According to GGA-PBE, a (100)-oriented Ga₂AlAs₃ surface (Imm2, no. 44) (8.1 Å slab) has a surface energy of 0.6 J/m².

According to GGA-PBE, the (10-11) surface of ilmenite-type ZnSnO3 (R-3) (8.8 Å film) has a surface energy of 1.5 J/m².

According to GGA-PBE, the (010) surface of Ti2CrN3 (Immm) (6.3 Å film) has a surface energy of 1.1 J/m².

According to vdW-DF-C09, a (100)-oriented ZrMoTe₈ surface (P422, no. 89) (12.9 Å slab) has a surface energy of 0.3 J/m².